Computed values

| Compound | Space group | Theory | Result | experimental value |
|---|---|---|---|---|
| CaMnGe | P4/nmm | r2SCAN shifted to the HSE06 gap | refractive index perpendicular to the c axis at 589 nm 4.21; refractive index at 589 nm for light polarized along c 4.13 | - |
| Sc3GaO6 | Cmc21 | r2SCAN shifted to the HSE06 gap | index of refraction for a-polarized light (589 nm) 2.03; refractive index n_b at 589 nm 2.01; refractive index at 589 nm for light polarized along c 2.06 | - |
| K2BaPuO4 | P2/m | r2SCAN shifted to the HSE06 gap | n(589 nm) at 40° from c 1.78; refractive index n_b at 589 nm 1.88; refractive index at 589 nm in a direction 19° from the a axis 1.95 | - |
| LiF3 | R-3m | r2SCAN shifted to the HSE06 gap | refractive index perpendicular to the c axis at 589 nm 1.33; refractive index at 589 nm for light polarized along c 2.91 | - |
| Rb2Na2SiO4 | Pbca | r2SCAN shifted to the HSE06 gap | index of refraction for a-polarized light (589 nm) 1.59; refractive index n_b at 589 nm 1.60; refractive index at 589 nm for light polarized along c 1.60 | - |
| As2SeS2 | P21/c | r2SCAN+rVV10 shifted to the HSE06 gap | refractive index at 589 nm for light polarized almost perpendicular to the bc plane 2.96; refractive index n_b at 589 nm 3.37; n(589 nm) at 3° from c 3.51 | As2SeS2 (amorphous): refractive index 2.55 (at 1550 nm) |
| BiCuP2Se6 | P-31c | r2SCAN shifted to the HSE06 gap + SOC | refractive index perpendicular to the c axis at 589 nm 3.72; refractive index at 589 nm for light polarized along c 2.92 | - |
| BiGeF5 | P1 | r2SCAN shifted to the HSE06 gap | refractive index at 589 nm in a direction 18° from the a axis 1.74; n(589 nm) at 31° from c 1.75; n (λ = 589 nm, E at 24° to b) 1.77 | - |
| Mo3Se2S4 | P3m1 | r2SCAN+rVV10 shifted to the HSE06 gap | refractive index perpendicular to the c axis at 589 nm 4.87; refractive index at 589 nm for light polarized along c 3.20 | - |
| Gd2ZnO4 | C2/m | r2SCAN shifted to the HSE06 gap | refractive index at 589 nm for light polarized almost perpendicular to the bc plane 1.96; refractive index n_b at 589 nm 1.98; n(589 nm) at 5° from c 2.00 | - |
| Sr3Ca2Bi4 | P21/c | r2SCAN shifted to the HSE06 gap + SOC | refractive index at 589 nm in a direction 24° from the a axis 3.67; refractive index n_b at 589 nm 3.91; n(589 nm) at 46° from c 3.88 | - |
| Rb5PuO4 | P-1 | r2SCAN+rVV10 shifted to the HSE06 gap | index of refraction at 589 nm for light polarized perpendicular to the ab-plane 0.82; refractive index n_b at 589 nm 1.12; index of refraction for a-polarized light (589 nm) 1.32 | - |